{"formula": "Rb2C3O3N3H", "sg": "Cmcm, orthorhombic", "xc": "r2SCAN shifted to the HSE06 gap", "n (E ∥ a, λ = 589 nm)": 1.76, "n (E ∥ b, λ = 589 nm)": 1.81, "c-axis refractive index at 589 nm": 1.49}
{"formula": "CdGaBrCl4", "sg": "C2/m", "xc": "r2SCAN+rVV10 shifted to the HSE06 gap", "direct absorption edge (α = 1 μm⁻¹) [eV]": 4.51, "computed energy difference ΔE (absorption onset minus band gap) [eV]": 0.25, "direct absorption edge (α = 10 μm⁻¹) [eV]": 5.52, "direct absorption coefficient at 589 nm [per μm]": 0.00, "ideal PCE at 0.5 μm absorber thickness (direct transitions only) [%]": 0.0}
{"formula": "orthorhombic beta-NaO5PV", "xc": "r2SCAN+U", "electric field gradient Vzz at Na [×10²¹ V/m²]": -1.02, "asymmetry parameter of the electric field gradient at Na": 0.43, "magnitude of the Na quadrupole coupling constant [MHz]": 2.56, "highest nuclear quadrupole resonance frequency of sodium [MHz]": 1.32, "electric field gradient Vzz at V [×10²¹ V/m²]": 5.42, "asymmetry parameter of the electric field gradient at V": 0.22}
{"formula": "CuInLa2S5", "sg": "Cmc21, orthorhombic", "xc": "DFT (r2SCAN)", "elastic shear modulus [GPa]": 37.4, "Young's modulus of elasticity [GPa]": 97.6, "Poisson ratio (ν)": 0.31, "volumetric mass density [g/cm³]": 5.29, "K [GPa]": 83.4, "universal elastic anisotropy index": 0.13}
{"formula": "DyPdSn", "sg": "Pnma, orthorhombic", "xc": "DFT (r2SCAN)", "imaginary part of the interband dielectric function at 0.5 eV": 32, "imaginary part of the interband dielectric function at 0.75 eV": 18, "imaginary part of the interband dielectric function at 1 eV": 18, "imaginary part of the interband dielectric function at 1.25 eV": 19, "imaginary part of the interband dielectric function at 1.5 eV": 17, "imaginary part of the interband dielectric function at 2 eV": 13}
{"formula": "BaInSn3", "sg": "Cmcm, orthorhombic", "xc": "DFT (r2SCAN)", "electric field gradient Vzz at Ba [×10²¹ V/m²]": -4.04, "asymmetry parameter of the electric field gradient at Ba": 0.20, "magnitude of the Ba quadrupole coupling constant [MHz]": 23.0, "highest nuclear quadrupole resonance frequency of barium [MHz]": 11.6, "electric field gradient Vzz at In [×10²¹ V/m²]": -3.52, "asymmetry parameter of the electric field gradient at In": 0.10}
{"formula": "F6HgK2Zn", "sg": "Fm-3m, cubic", "xc": "DFT (r2SCAN)", "hull distance [meV per atom]": 25, "crystal binding energy relative to isolated atoms [eV/atom]": 3.37, "volumetric mass density [g/cm³]": 4.87, "heat of formation with spin-orbit effects included [eV/atom]": -2.475}
{"formula": "Al8PdRh2", "sg": "P-1, triclinic", "xc": "DFT (r2SCAN)", "absorption cross section per unit volume of a small sphere in water from 400 to 700 nm [μm²/μm³]": 15, "absorption cross section per unit volume of a small sphere in water from 700 to 1350 nm [μm²/μm³]": 5.7}
{"formula": "ZnSnWO6", "sg": "P-31c", "xc": "DFT (r2SCAN)", "splitting of the top two valence bands [eV]": 0.00}
{"formula": "AlCr2Se6Tl3", "sg": "C2/m, monoclinic", "xc": "DFT (r2SCAN)", "average QTAIM charge of Tl [e]": 0.55, "average QTAIM charge of Al [e]": 2.21, "average QTAIM charge of Cr [e]": 1.27, "average QTAIM charge of Se [e]": -1.07}
{"formula": "Ca2AcBiO6", "sg": "R3", "xc": "DFT (r2SCAN)", "hull distance [meV per atom]": 46, "crystal binding energy relative to isolated atoms [eV/atom]": 5.27, "volumetric mass density [g/cm³]": 6.48, "heat of formation with spin-orbit effects included [eV/atom]": -2.526}
{"formula": "BaAg6Bi2", "sg": "P4/mmm", "xc": "r2SCAN+rVV10", "imaginary part of the interband dielectric function at 0.5 eV": 26, "imaginary part of the interband dielectric function at 0.75 eV": 28, "imaginary part of the interband dielectric function at 1 eV": 27, "imaginary part of the interband dielectric function at 1.25 eV": 22, "imaginary part of the interband dielectric function at 1.5 eV": 17, "imaginary part of the interband dielectric function at 2 eV": 9.3}